DFT results

dangling bond on Si bonded to two C and one O, near the interface between SiO₂ and the underlying 3C-SiC(001), 0.8 Å into the 3C-SiC from interface 2 by HSE06 (remark: one site in one model; one charge is only metastable; this method failed its lab check) -> transition level above valence band of 3C-SiC (0/-1) 2.94 eV, transition level below conduction band of 3C-SiC (0/-1) -0.72 eV, thermodynamic transition level ε(0/-1) relative to the valence band maximum of amorphous SiO₂ 5.04 eV, trap depth below the conduction band of amorphous SiO₂, 0/-1 transition 2.43 eV